First-principles data

Calculations on a Ga atom (neighbours O at 1.85, 1.91 and 1.93 Å; H at 1.57 Å; nearest metal Ga at 3.00 Å; 1.57 Å from the defect) at an O vacancy holding one H (charge +1; as H on metal; the missing O was bonded to 1 In and 2 Ga; nearest metals Ga at 1.9 Å, In at 2.3 Å, Ga at 2.8 Å, In at 3.5 Å and In at 3.6 Å) in amorphous In-Ga-O with In:Ga = 1:1 with LAK ΔSCF on r2SCAN geometries (remark: not checked against measurements; a learned potential made the glass; without the cell's charged background, about 0.2 eV higher per unit of positive charge) yield a Ga 2p XPS binding energy shift vs. the mean over Ga atoms in the defect-free film of -0.29 eV.
Calculations on a bilayer of PtSSe (Se-Pt-S from the bottom) on H-MoTe2 sliding from AbA BaC to AbA CbA stacking (sites labeled bottom to top, uppercase for anions and lowercase for cations, strained to the same lattice parameter) with HSE06-D3(BJ) on r2SCAN+rVV10 geometries (remark: not checked against measurements) yield an electrostatic potential step change (top − bottom, in vacuum) of -28.3 mV and a switchable 2D polarization (half the absolute change in out-of-plane dipole moment per unit area) of 0.125 pC/m.
Calculations on the 19 O atoms (those within 4 Å of the defect) at an O vacancy with one H 4.2 Å away (charge -1; as H on metal; the missing O was bonded to 4 Zn; the metals nearest to the vacant site are Zn at 1.5 Å, Zn at 1.7 Å, In at 2.1 Å, Zn at 2.7 Å and Zn at 3.3 Å) in amorphous mixed oxide of indium, gallium and zinc in the atomic proportions 1:1:4 with DFT (r2SCAN) (remark: not checked against measurements; a learned potential made the glass; it may ionize in a larger cell; metals trap two of the electrons, and in HSE06 such forms are almost never as stable as charge +1; without the cell's charged background, about 0.2 eV higher per unit of positive charge) yield an average initial-state O 1s BE shift vs. the same atoms in the defect-free cell of -0.14 eV.
Calculations on the B_Mg–Sc_Mg center in cubic MgO (Fm-3m) (charge -1, spin 1/2, about Cs symmetry, nucleus: Mg with 6 O at 2.05 to 2.12 Å, 3.31 Å from the atom with the most spin) with hybrid DFT (HSE06) (remark: the isotropic part lacks core polarization) yield a ²⁵Mg isotropic hyperfine coupling constant of -3.79 MHz and an axial component b of the ²⁵Mg hyperfine tensor (A∥ = A_iso + 2b) of -0.29 MHz.
With ωB97M-V//ωB97X-D3(BJ), we obtain for the gas-phase silylation Hf(N(CH3)2)3Cp + SiH4 → Hf(N(CH3)2)2(SiH3)Cp + HN(CH3)2 a transmission coefficient κ (Eckart tunneling, highest TS, 100 °C) of 1, a transmission coefficient κ (Eckart tunneling, highest TS, 200 °C) of 1, a transmission coefficient κ (Eckart tunneling, highest TS, 300 °C) of 1 and a transmission coefficient κ (Eckart tunneling, highest TS, 400 °C) of 1.
With hybrid DFT (HSE06), we obtain for the Rh_Zr defect in monoclinic ZrO₂ (P2₁/c) (charge -2, spin 1/2, about C1 symmetry, nucleus: O with 3 Zr at 2.08 to 2.15 Å, 2.85 Å from the atom with the most spin) (remark: this charge is never the stable one) an isotropic ¹⁷O hyperfine constant A_iso of -3.24 MHz, an electron–nuclear dipolar coupling constant T for ¹⁷O (A∥ = A_iso + 2T) of -0.99 MHz, an eQV_zz/h at the ¹⁷O nucleus of 2.10 MHz, a η_EFG of 0.39, a net unpaired spin inside the atomic Voronoi polyhedron of 0.005 electrons and a net p-electron spin within the atom's projector augmented-wave sphere of 0.003 electrons.
With hybrid DFT (HSE06), we obtain for Pt on Ge's site in rutile GeO2 (P42/mnm) (net spin 1 μB at charge +1 and 0 μB at charge 0) (remark: such barriers missed their lab check, and real ones can be far lower) a ΔEb for electron capture, q = +1 (classical, from potential energy curves along the configuration coordinate) of 2.04 eV, a Marcus barrier for conduction-band electron capture by the +1 charge state of 2.38 eV, a ΔEb for hole capture, q = 0 (classical, from potential energy curves along the configuration coordinate) of 0.01 eV and a non-radiative hole-capture barrier by Marcus theory, starting from charge state 0 of 0.02 eV.
With r2SCAN on r2SCAN+rVV10 geometries, we obtain for reacted O3 (split into OH (with H from the slab, on Si) and HO2 (with H from the slab, on Si)) on α-cristobalite SiO₂(101) bearing 4.9 Si-H bonds per nm² (at a coverage of 0.61/nm²) (remark: other products may be lower) a change in vacuum level on adsorption (after minus before) of 0.13 eV.
Calculations on the reaction Ir(C2H4)2(Cp)* → Ir(cyclo[CCHCHCHCH])(C2H4)2* + H* on Ir(211) precovered with 7.7 CO per nm² (supercell area of 1.82 nm²) with r2SCAN+rVV10//rev-vdW-DF2 (remark: the same calculation in rev-vdW-DF2 missed its lab check on clean surfaces' barriers; the barrier may be far too high, as the top wasn't joined to the reactant; any barrier to entering the layer is left out; no saddle, as the path falls straight to the products) yield a maximum energy along the proposed reaction path, relative to the gas-phase reactant of -1.17 eV.
With RPBE on r2SCAN geometries, we obtain for one impact of a neutral 25 eV Ar atom on MoS₂ monolayer (incidence 0° from the normal, target 0.1 Å from the outermost atom, S, straight path 0.10 Å from S at the top and 1.73 Å from Mo located 1.6 Å below the top, T_slab = 0 K, at the projectile's maximum-force instant) (remark: not checked against measurements; one trajectory, not a mean) a PE vs. resting slab + distant projectile of 12.88 eV.
Calculations on the reaction HfH(Cp)* → Hf(Cp)* + H* on Hf/N-terminated HfN(100) with RPBE//rev-vdW-DF2 (remark: this method puts whole depositions too far uphill) yield a ΔE of reaction with adsorbates at infinite separation of 0.42 eV.
With r2SCAN+rVV10, we obtain for the etch step (*Si)(*SiH)2SiH + H2O2(g) → (*Si)(*SiH)SiH(OH) + *SiH(OH) (H2O2 breaking the Si-Si chain bond) on Si(110) with a monolayer of H (one on each outermost Si atom) (cell area 1.25 nm²) a minimum of the two new Si-O bond lengths in the product of 1.65 angstrom and a d(Si-O) of the newly formed bond in the product, longer of two of 1.67 angstrom.
Calculations on an H atom (of a hydroxyl; nearest O at 0.982 and 1.95 Å; its O has Zn at 2.03 Å (which has 5 O), Zn at 2.19 Å (4 O), In at 2.28 Å (6 O)) at an O vacancy holding two H (charge +2; as one H on metal and a hydroxyl; the missing O was bonded to 2 Ga and 1 Zn; nearest metals Ga at 1.8 Å, Ga at 1.9 Å, Zn at 2.6 Å, Zn at 3.2 Å and Ga at 3.4 Å) in amorphous mixed oxide of indium, gallium and zinc in the atomic proportions 1:3:6 with HSE06 on r2SCAN geometries (remark: such values missed their lab check, which had only other elements; a learned potential made the glass) yield a NQCC C_Q for ²H of 0.246 MHz and a quadrupolar asymmetry of 0.03.
Calculations on SiH₃N(CH₃)₂ adsorbed on Ru/Si-terminated CsCl-type RuSi(110) precovered with 12.3 F per nm² (supercell area of 0.97 nm²) with rev-vdW-DF2 (remark: the surface itself rearranges; the layer rearranges into a lower form than its reference; an adsorbed state may be short-lived; it may split as it lands; the layer has a lower arrangement that the search missed; may include a further rebuilding of the surface) yield a shortest Si–Ru bond length between adsorbate and surface of 2.43 angstrom, a shortest Si-Si bond length at the adsorbate/surface interface of 2.90 angstrom, a shortest H–Ru bond length between adsorbate and surface of 1.64 angstrom, a longest C–N bond in the adsorbed species of 1.46 angstrom, an intra-adsorbate N–Si bond length of 1.72 angstrom and a longest Si–H bond in the adsorbed species of 1.83 angstrom.
Calculations on the Zr_Al–Zr_Al center in w-AlN (charge -1, spin 1/2, about Cs symmetry, nucleus: Zr with 5 N at 2.11 to 2.62 Å, part of the defect and with the most spin) with r2SCAN on HSE06 geometries (remark: hardly checked against measurements for such a metal; much of the isotropic part may be the PAW potential's error; the isotropic part is numerically unsure by about 3 MHz; the orbital term is left out, and may be large; the isotropic part lacks core polarization; in a test radical the isotropic part was over 25% off the all-electron value) yield a ⁹¹Zr Fermi contact term A_iso of -3.53 MHz.
With r2SCAN+rVV10, we obtain for an unsupported (110) slab of rutile TiO₂ (space group P42/mnm) containing 6 cation layers (2×1 lateral cell (38 Å²), no adsorbates, 1 substitutional La at Ti sites and 1 H_i, dopants in cation layer 1 from the surface) (remark: not checked against measurements) a solution energy (taking up hexagonal La2O3 and H2O and giving off rutile TiO2) of -0.306 eV per La and an E_vac offset change vs. undoped film (dopant-side face − far face) of -2.71 eV.
With binary-encounter-Bethe (BEB) theory on G0W0 levels//ωB97X-D3(BJ), we obtain for gaseous InEtCl2 (name: dichloro(ethyl)indium) (remark: not checked against measurements) an electron energy at the ionization cross section maximum of 72 eV.
With HSE06 on r2SCAN geometries, we obtain for a Ga atom (bonded to 4 O; 2.47 Å from the defect) at an O vacancy holding one H (charge +1; as H on metal; the missing O was bonded to 3 Ga; nearest metals Ga at 1.7 Å, Ga at 2.3 Å, Ga at 2.5 Å, Ga at 2.9 Å and Ga at 3.3 Å) in amorphous Ga-Zn-O with Ga:Zn = 5:1 (remark: such values missed their lab check; a learned potential made the glass) a ⁷¹Ga C_Q of 21.5 MHz.
Calculations on a bismuth adatom on rhodium (110) with transition-state theory on r2SCAN+rVV10 with PBEsol's prefactor (remark: this method missed its lab check on barriers; the slab's magnetism may be an artefact) yield a k_hop per path along the easiest direction (T = 25 °C) of 5100 s⁻¹, a k_hop per path along the easiest direction (T = 100 °C) of 240000 s⁻¹, a k_hop per path along the easiest direction (T = 250 °C) of 2e+07 s⁻¹ and a k_hop per path along the easiest direction (T = 400 °C) of 2.3e+08 s⁻¹.
With rev-vdW-DF2, we obtain for the reaction CHCHCHCHC* + O* → CCHCHCHC* + OH* on Pt(111) a TS C···H distance (bond cleavage) of 1.39 angstrom, a transition-state H–O distance for the bond being formed of 1.26 angstrom, a magnitude of the TS imaginary frequency with the slab atoms held fixed of 1512 cm^-1, a net adsorbate charge at the transition state from Bader analysis of -0.77 e and a zero-point energy contribution to the forward activation barrier of -0.14 eV.
Calculations on a Ge3≡Ge• dangling bond near the GeO₂/Ge(001) interface (1.5 Å into the Ge from interface 2, total charge -1, reaction: Ge-H → bare Ge + H in a nearby bond) with HSE06 + transition-state theory with a kT/h prefactor (remark: one path at one site in one model; the bonds that change differ from those named; the products have a lower arrangement; not checked against measurements) yield a zero-point-corrected log10 of the reverse reaction rate in s⁻¹ at 125 °C of 10.7 and a zero-point-corrected log10 of the reverse reaction rate in s⁻¹ at 400 °C of 11.8.
Calculations on gaseous GeMe(NH2)3 (name: triamino(methyl)germane) with binary-encounter-Bethe (BEB) theory on G0W0 levels//ωB97X-D3(BJ) (remark: not checked against measurements) yield an electron energy at the ionization cross section maximum of 73 eV.
With B3LYP-D4/C-PCM, we obtain for transition state 3 for the F⁻-mediated scission of the Si–Ge bond in Si(OH)₃–Ge(SiH₃)₃ (model cluster for SiGe) in water (3 further explicit waters, etchant at 1 mol/L, associative path; at this point: H transfer) a r(Si–Ge_leaving) of 4.046 angstrom and an imaginary-mode frequency νi (magnitude) of 1275 cm^-1.
With RPBE, we obtain for a single V adatom on Pd(111) (remark: the same calculation in r2SCAN+rVV10 missed its lab check on barriers; functionals disagree on its spin; the slab's magnetism may be an artefact) a minimum activation energy for surface diffusion by hopping of 0.146 eV.